First-principles data

| Crystal | Case | Theory | Remark | Average length of the stretching bonds [angstrom] |
|---|---|---|---|---|
| amorphous SiO2 surface carrying 4.1 × 10¹⁴ OH/cm² | band of the Si-O stretch of O bonded to Hf and Si (mixed with the Si-O stretch of OH bonded to Si; the higher in wavenumber of 2 such; one mode per cell) at the reacting site after the step O-H* + (O)2Hf(C5H5)(NMe2)* → (O)3Hf(C5H5)* + HNMe2 (earlier: HfCp(NMe2)3 binds at O-H and loses NMe2 as HNMe2, then the grafted group loses NMe2 as HNMe2 to another O-H), slab model with a cell area of 1.5 nm² | rev-vdW-DF2 | one small patch, and a learned potential made the glass; the product may have lower forms | 1.629 |